Simulation summary

Q: What does HSE06 give for the Si_Hf–Nb_Hf center in monoclinic hafnium(IV) oxide (charge 0, spin 1/2, about C1 symmetry, nucleus: O with 1 Nb at 2.01 Å and 2 Hf at 2.15 to 2.18 Å, 2.01 Å from the atom with the most spin)?
A: The a_iso(¹⁷O) is 3.09 MHz, the anisotropic ¹⁷O hyperfine coupling constant b (A∥ = a + 2b) is -3.23 MHz, the quadrupolar coupling constant χ of oxygen-17 is -1.21 MHz, the quadrupolar asymmetry parameter ηQ is 0.36, the net unpaired spin inside the atomic Voronoi polyhedron is 0.020 electrons and the p-orbital spin population in the atom's PAW sphere is -0.001 electrons.

Task: estimate the DD-PBE0 on HSE06 geometries result for the Ca_Al–C_Al center in α-aluminum(III) oxide (charge -3, spin 1/2, about C1 symmetry, nucleus: O with 3 Al at 1.75 to 1.83 Å, 2.4 Å from the atom with the most spin).
Answer: a_iso(¹⁷O) -53.6 MHz, anisotropic ¹⁷O hyperfine coupling constant b (A∥ = a + 2b) -9.83 MHz, quadrupolar coupling constant χ of oxygen-17 3.53 MHz and net unpaired spin inside the atomic Voronoi polyhedron 0.060 electrons